Simulation summary

Boltzmann equation in PET-MAD, on a structure that the potential relaxed and DFT didn't gives MgBeF4 [I41/a] (temperature: 300) a relative coherence contribution to the lattice thermal conductivity at room temperature (BTE, machine-learned potential) of 22 %, a fractional four-phonon scattering rate Γ4/Γ_tot of heat-carrying phonons at room temperature from the Boltzmann transport equation (BTE) using an ML interatomic potential of 14 % and a MFP below which phonons contribute 50% of κ_lat at room temperature (ML potential, BTE) of 2.2 nm.

Boltzmann equation in PET-OMat, on a structure that the potential relaxed and DFT didn't predicts that RuAsTe [P21/c] (temperature: 300) has a relative coherence contribution to the lattice thermal conductivity at room temperature (BTE, machine-learned potential) of 1 %, a fractional four-phonon scattering rate Γ4/Γ_tot of heat-carrying phonons at room temperature from the Boltzmann transport equation (BTE) using an ML interatomic potential of 4 % and a MFP below which phonons contribute 50% of κ_lat at room temperature (ML potential, BTE) of 85.8 nm.

Boltzmann equation in PET-MAD, on a structure that the potential relaxed and DFT didn't gives AgIn₂S₃I [#46] (temperature: 300) a relative coherence contribution to the lattice thermal conductivity at room temperature (BTE, machine-learned potential) of 13 %, a fractional four-phonon scattering rate Γ4/Γ_tot of heat-carrying phonons at room temperature from the Boltzmann transport equation (BTE) using an ML interatomic potential of 12 % and a MFP below which phonons contribute 50% of κ_lat at room temperature (ML potential, BTE) of 39.6 nm.

Boltzmann equation in PET-OMat, on a structure that the potential relaxed and DFT didn't predicts that CdUO4 [Cmmm] (temperature: 300) has a relative coherence contribution to the lattice thermal conductivity at room temperature (BTE, machine-learned potential) of 3 %, a fractional four-phonon scattering rate Γ4/Γ_tot of heat-carrying phonons at room temperature from the Boltzmann transport equation (BTE) using an ML interatomic potential of 9 % and a MFP below which phonons contribute 50% of κ_lat at room temperature (ML potential, BTE) of 24.6 nm.

Boltzmann equation in PET-MAD, on a structure that the potential relaxed and DFT didn't predicts that Li2HfN2 [P-3m1] (temperature: 300) has a relative coherence contribution to the lattice thermal conductivity at room temperature (BTE, machine-learned potential) of 2 %, a fractional four-phonon scattering rate Γ4/Γ_tot of heat-carrying phonons at room temperature from the Boltzmann transport equation (BTE) using an ML interatomic potential of 7 % and a MFP below which phonons contribute 50% of κ_lat at room temperature (ML potential, BTE) of 36.1 nm.

Boltzmann equation in PET-OMat, on a structure that the potential relaxed and DFT didn't predicts that CeThN2Se [P3m1] (temperature: 300) has a relative coherence contribution to the lattice thermal conductivity at room temperature (BTE, machine-learned potential) of 1 %, a fractional four-phonon scattering rate Γ4/Γ_tot of heat-carrying phonons at room temperature from the Boltzmann transport equation (BTE) using an ML interatomic potential of 5 % and a MFP below which phonons contribute 50% of κ_lat at room temperature (ML potential, BTE) of 44.3 nm.

Boltzmann equation in PET-MAD, on a structure that the potential relaxed and DFT didn't predicts that Sr2ZnTeO6 [P21/c] (temperature: 300) has a relative coherence contribution to the lattice thermal conductivity at room temperature (BTE, machine-learned potential) of 16 %, a fractional four-phonon scattering rate Γ4/Γ_tot of heat-carrying phonons at room temperature from the Boltzmann transport equation (BTE) using an ML interatomic potential of 8 % and a MFP below which phonons contribute 50% of κ_lat at room temperature (ML potential, BTE) of 13.6 nm.

Boltzmann equation in PET-MAD, on a structure that the potential relaxed and DFT didn't predicts that CuGa₂Ge₂P₅ [#5] (temperature: 300) has a relative coherence contribution to the lattice thermal conductivity at room temperature (BTE, machine-learned potential) of 0.0 %, a fractional four-phonon scattering rate Γ4/Γ_tot of heat-carrying phonons at room temperature from the Boltzmann transport equation (BTE) using an ML interatomic potential of 11 % and a MFP below which phonons contribute 50% of κ_lat at room temperature (ML potential, BTE) of 317.9 nm.

Boltzmann equation in PET-MAD, on a structure that the potential relaxed and DFT didn't gives Y₂Zn₃P₄ [#194] (temperature: 300) a relative coherence contribution to the lattice thermal conductivity at room temperature (BTE, machine-learned potential) of 3 %, a fractional four-phonon scattering rate Γ4/Γ_tot of heat-carrying phonons at room temperature from the Boltzmann transport equation (BTE) using an ML interatomic potential of 9 % and a MFP below which phonons contribute 50% of κ_lat at room temperature (ML potential, BTE) of 36.1 nm.

Boltzmann equation in PET-MAD, on a structure that the potential relaxed and DFT didn't predicts that Be₂PdS₃ [#131] (temperature: 300) has a relative coherence contribution to the lattice thermal conductivity at room temperature (BTE, machine-learned potential) of 0.0 %, a fractional four-phonon scattering rate Γ4/Γ_tot of heat-carrying phonons at room temperature from the Boltzmann transport equation (BTE) using an ML interatomic potential of 4 % and a MFP below which phonons contribute 50% of κ_lat at room temperature (ML potential, BTE) of 117.0 nm.

Boltzmann equation in PET-OMat, on a structure that the potential relaxed and DFT didn't predicts that Ba3UO6 [R-3] (temperature: 300) has a relative coherence contribution to the lattice thermal conductivity at room temperature (BTE, machine-learned potential) of 10 %, a fractional four-phonon scattering rate Γ4/Γ_tot of heat-carrying phonons at room temperature from the Boltzmann transport equation (BTE) using an ML interatomic potential of 5 % and a MFP below which phonons contribute 50% of κ_lat at room temperature (ML potential, BTE) of 52.2 nm.

Boltzmann equation in PET-MAD, on a structure that the potential relaxed and DFT didn't predicts that ZrIBr [P-3m1] (temperature: 300) has a relative coherence contribution to the lattice thermal conductivity at room temperature (BTE, machine-learned potential) of 0.0 %, a fractional four-phonon scattering rate Γ4/Γ_tot of heat-carrying phonons at room temperature from the Boltzmann transport equation (BTE) using an ML interatomic potential of 6 % and a MFP below which phonons contribute 50% of κ_lat at room temperature (ML potential, BTE) of 83.2 nm.

Boltzmann equation in PET-MAD, on a structure that the potential relaxed and DFT didn't predicts that PbHg₂Se₂Br₂ [#24] (temperature: 300) has a relative coherence contribution to the lattice thermal conductivity at room temperature (BTE, machine-learned potential) of 29 %, a fractional four-phonon scattering rate Γ4/Γ_tot of heat-carrying phonons at room temperature from the Boltzmann transport equation (BTE) using an ML interatomic potential of 15 % and a MFP below which phonons contribute 50% of κ_lat at room temperature (ML potential, BTE) of 10.4 nm.

Boltzmann equation in PET-MAD, on a structure that the potential relaxed and DFT didn't predicts that K2SiP2 [Ibam] (temperature: 300) has a relative coherence contribution to the lattice thermal conductivity at room temperature (BTE, machine-learned potential) of 6 %, a fractional four-phonon scattering rate Γ4/Γ_tot of heat-carrying phonons at room temperature from the Boltzmann transport equation (BTE) using an ML interatomic potential of 11 % and a MFP below which phonons contribute 50% of κ_lat at room temperature (ML potential, BTE) of 8.6 nm.

Boltzmann equation in PET-MAD, on a structure that the potential relaxed and DFT didn't predicts that ThOsTe₃ [#63] (temperature: 300) has a relative coherence contribution to the lattice thermal conductivity at room temperature (BTE, machine-learned potential) of 3 %, a fractional four-phonon scattering rate Γ4/Γ_tot of heat-carrying phonons at room temperature from the Boltzmann transport equation (BTE) using an ML interatomic potential of 6 % and a MFP below which phonons contribute 50% of κ_lat at room temperature (ML potential, BTE) of 26.9 nm.

Boltzmann equation in PET-MAD, on a structure that the potential relaxed and DFT didn't gives IrAsTe [#198] (temperature: 300) a relative coherence contribution to the lattice thermal conductivity at room temperature (BTE, machine-learned potential) of 0.0 %, a fractional four-phonon scattering rate Γ4/Γ_tot of heat-carrying phonons at room temperature from the Boltzmann transport equation (BTE) using an ML interatomic potential of 2 % and a MFP below which phonons contribute 50% of κ_lat at room temperature (ML potential, BTE) of 112.7 nm.

Boltzmann equation in PET-MAD, on a structure that the potential relaxed and DFT didn't predicts that SrCa₂I₆ [#162] (temperature: 300) has a relative coherence contribution to the lattice thermal conductivity at room temperature (BTE, machine-learned potential) of 20 %, a fractional four-phonon scattering rate Γ4/Γ_tot of heat-carrying phonons at room temperature from the Boltzmann transport equation (BTE) using an ML interatomic potential of 22 % and a MFP below which phonons contribute 50% of κ_lat at room temperature (ML potential, BTE) of 3.9 nm.

Boltzmann equation in PET-MAD, on a structure that the potential relaxed and DFT didn't predicts that marcasite-type OsTe₂ (temperature: 300, grain: 50) has a relative coherence contribution to the lattice thermal conductivity at room temperature (BTE, machine-learned potential) of 0.0 %, a fractional four-phonon scattering rate Γ4/Γ_tot of heat-carrying phonons at room temperature from the Boltzmann transport equation (BTE) using an ML interatomic potential of 5 %, a MFP below which phonons contribute 50% of κ_lat at room temperature (ML potential, BTE) of 73.0 nm and a mean LTC in 50 nm grains at room temperature from Boltzmann transport calculations using a machine-learned force field of 9.53 W/mK.

Boltzmann equation in PET-MAD, on a structure that the potential relaxed and DFT didn't predicts that ZnGa₂TiN₄ [#82] (temperature: 300) has a relative coherence contribution to the lattice thermal conductivity at room temperature (BTE, machine-learned potential) of 0.0 %, a fractional four-phonon scattering rate Γ4/Γ_tot of heat-carrying phonons at room temperature from the Boltzmann transport equation (BTE) using an ML interatomic potential of 4 % and a MFP below which phonons contribute 50% of κ_lat at room temperature (ML potential, BTE) of 258.8 nm.

Boltzmann equation in PET-MAD, on a structure that the potential relaxed and DFT didn't gives CsBaSb [P63/mmc] (temperature: 300) a relative coherence contribution to the lattice thermal conductivity at room temperature (BTE, machine-learned potential) of 8 %, a fractional four-phonon scattering rate Γ4/Γ_tot of heat-carrying phonons at room temperature from the Boltzmann transport equation (BTE) using an ML interatomic potential of 12 % and a MFP below which phonons contribute 50% of κ_lat at room temperature (ML potential, BTE) of 11.3 nm.

Boltzmann equation in PET-MAD, on a structure that the potential relaxed and DFT didn't predicts that ZrICl [#164] (temperature: 300) has a relative coherence contribution to the lattice thermal conductivity at room temperature (BTE, machine-learned potential) of 0.0 %, a fractional four-phonon scattering rate Γ4/Γ_tot of heat-carrying phonons at room temperature from the Boltzmann transport equation (BTE) using an ML interatomic potential of 4 % and a MFP below which phonons contribute 50% of κ_lat at room temperature (ML potential, BTE) of 58.3 nm.

Boltzmann equation in PET-MAD, on a structure that the potential relaxed and DFT didn't predicts that Hf2N2Te [P63/mmc] (temperature: 300) has a relative coherence contribution to the lattice thermal conductivity at room temperature (BTE, machine-learned potential) of 1 %, a fractional four-phonon scattering rate Γ4/Γ_tot of heat-carrying phonons at room temperature from the Boltzmann transport equation (BTE) using an ML interatomic potential of 9 % and a MFP below which phonons contribute 50% of κ_lat at room temperature (ML potential, BTE) of 23.5 nm.

Boltzmann equation in PET-MAD, on a structure that the potential relaxed and DFT didn't gives Li₃WO₃N [#160] (temperature: 300) a relative coherence contribution to the lattice thermal conductivity at room temperature (BTE, machine-learned potential) of 3 %, a fractional four-phonon scattering rate Γ4/Γ_tot of heat-carrying phonons at room temperature from the Boltzmann transport equation (BTE) using an ML interatomic potential of 6 %, a MFP below which phonons contribute 50% of κ_lat at room temperature (ML potential, BTE) of 30.6 nm, a κ_lat (a axis, 300 K, MLIP-BTE) of 11.35 W/mK, a κ_lat along the b axis at room temperature from the phonon Boltzmann equation with a machine-learned potential of 11.35 W/mK and a lattice contribution to the c-axis thermal conductivity at room temperature from Boltzmann transport theory with a machine learning potential (MLP) of 12.66 W/mK.

Boltzmann equation in PET-MAD, on a structure that the potential relaxed and DFT didn't gives YMg2ZnN3 [P63/mmc] (temperature: 300) a relative coherence contribution to the lattice thermal conductivity at room temperature (BTE, machine-learned potential) of 2 %, a fractional four-phonon scattering rate Γ4/Γ_tot of heat-carrying phonons at room temperature from the Boltzmann transport equation (BTE) using an ML interatomic potential of 3 % and a MFP below which phonons contribute 50% of κ_lat at room temperature (ML potential, BTE) of 32.2 nm.

Boltzmann equation in PET-MAD, on a structure that the potential relaxed and DFT didn't gives Na2SiTeO6 [P-31c] (temperature: 300) a relative coherence contribution to the lattice thermal conductivity at room temperature (BTE, machine-learned potential) of 4 %, a fractional four-phonon scattering rate Γ4/Γ_tot of heat-carrying phonons at room temperature from the Boltzmann transport equation (BTE) using an ML interatomic potential of 6 % and a MFP below which phonons contribute 50% of κ_lat at room temperature (ML potential, BTE) of 26.8 nm.

Boltzmann equation in PET-MAD, on a structure that the potential relaxed and DFT didn't gives H-LaBO₃ [#11] (temperature: 300) a relative coherence contribution to the lattice thermal conductivity at room temperature (BTE, machine-learned potential) of 21 %, a fractional four-phonon scattering rate Γ4/Γ_tot of heat-carrying phonons at room temperature from the Boltzmann transport equation (BTE) using an ML interatomic potential of 18 % and a MFP below which phonons contribute 50% of κ_lat at room temperature (ML potential, BTE) of 5.7 nm.

Boltzmann equation in PET-MAD, on a structure that the potential relaxed and DFT didn't gives Ba2TiO4 [C2/m] (temperature: 300) a relative coherence contribution to the lattice thermal conductivity at room temperature (BTE, machine-learned potential) of 27 %, a fractional four-phonon scattering rate Γ4/Γ_tot of heat-carrying phonons at room temperature from the Boltzmann transport equation (BTE) using an ML interatomic potential of 17 % and a MFP below which phonons contribute 50% of κ_lat at room temperature (ML potential, BTE) of 3.8 nm.

Boltzmann equation in PET-MAD, on a structure that the potential relaxed and DFT didn't predicts that SrGa₄As₄ [#164] (temperature: 300, grain: 50) has a relative coherence contribution to the lattice thermal conductivity at room temperature (BTE, machine-learned potential) of 1 %, a fractional four-phonon scattering rate Γ4/Γ_tot of heat-carrying phonons at room temperature from the Boltzmann transport equation (BTE) using an ML interatomic potential of 7 %, a MFP below which phonons contribute 50% of κ_lat at room temperature (ML potential, BTE) of 46.8 nm, a κ_lat (a axis, 300 K, MLIP-BTE) of 11.63 W/mK, a κ_lat along the b axis at room temperature from the phonon Boltzmann equation with a machine-learned potential of 11.63 W/mK and a lattice contribution to the c-axis thermal conductivity at room temperature from Boltzmann transport theory with a machine learning potential (MLP) of 8.44 W/mK.

Boltzmann equation in PET-MAD, on a structure that the potential relaxed and DFT didn't gives RePCl [#14] (temperature: 300) a relative coherence contribution to the lattice thermal conductivity at room temperature (BTE, machine-learned potential) of 1 %, a fractional four-phonon scattering rate Γ4/Γ_tot of heat-carrying phonons at room temperature from the Boltzmann transport equation (BTE) using an ML interatomic potential of 4 % and a MFP below which phonons contribute 50% of κ_lat at room temperature (ML potential, BTE) of 54.1 nm.

Boltzmann equation in PET-MAD, on a structure that the potential relaxed and DFT didn't predicts that CsRbPt₃Se₄ [#42] (temperature: 300) has a relative coherence contribution to the lattice thermal conductivity at room temperature (BTE, machine-learned potential) of 8 %, a fractional four-phonon scattering rate Γ4/Γ_tot of heat-carrying phonons at room temperature from the Boltzmann transport equation (BTE) using an ML interatomic potential of 16 % and a MFP below which phonons contribute 50% of κ_lat at room temperature (ML potential, BTE) of 12.3 nm.

Boltzmann equation in PET-MAD, on a structure that the potential relaxed and DFT didn't gives ScSbO₄ [#13] (temperature: 300) a relative coherence contribution to the lattice thermal conductivity at room temperature (BTE, machine-learned potential) of 2 %, a fractional four-phonon scattering rate Γ4/Γ_tot of heat-carrying phonons at room temperature from the Boltzmann transport equation (BTE) using an ML interatomic potential of 2 % and a MFP below which phonons contribute 50% of κ_lat at room temperature (ML potential, BTE) of 50.1 nm.

Boltzmann equation in PET-MAD, on a structure that the potential relaxed and DFT didn't predicts that Cu3PSe4 [Pmn21] (temperature: 300) has a relative coherence contribution to the lattice thermal conductivity at room temperature (BTE, machine-learned potential) of 5 %, a fractional four-phonon scattering rate Γ4/Γ_tot of heat-carrying phonons at room temperature from the Boltzmann transport equation (BTE) using an ML interatomic potential of 10 % and a MFP below which phonons contribute 50% of κ_lat at room temperature (ML potential, BTE) of 80.7 nm.